PBEsol gives the neutral P self-interstitial (P_{i}) in GaP (gallium(III) phosphide) in R-3m (Ga-rich limit, 28-atom supercell) (remark: doubtful) a defect formation energy of 3.32 eV.
PBE gives PtPdSi (100) in I-4m2 (8.1 Å thick layer) a theoretical bandgap energy of 0.00 eV.
r²SCAN gives a Ga substitutional on Hf (Ga_{Hf}) (site 1 of 2) in FeNiHf2O6 in R3 (25% Ga substitution) a M_tot per cell of 13 Bohr magnetons and a maximum atom-resolved spin moment of 3.954 Bohr magnetons.
r²SCAN predicts that dhcp cobalt metal (0001) in P63/mmc (6.0 Å thick layer) (remark: doubtful: it includes the strain energy of another functional's geometry) has a surface energy γ of 2.32 J/m^2. As measured, Co (Fm-3m) has a mean surface energy of 2.282 J/m² (high temperature, near melting point).
PBEsol predicts that AuAg (10-10) in R-3m (5.1 Å thick layer) (remark: doubtful: it includes the strain energy of another functional's geometry) has a surface energy γ of 1.37 J/m^2.
HSE06 predicts that InScO3 (100) in C2/m (11.5 Å thick layer) has a VBM depth below vacuum of 7.20 eV.
LDA predicts that a neutral vacant Te site (Va_{Te}) (site 1 of 5) in Bi2Sb2STe5 in Cm (30-atom simulation cell, with respect to the elemental phases) (remark: doubtful: it includes the strain energy of another functional's geometry) has a defect formation energy of 1.75 eV.
r²SCAN+D4 gives KAgSb2S4 (100) in C2 (17.1 Å thick layer) a VBM depth below vacuum of 5.13 eV.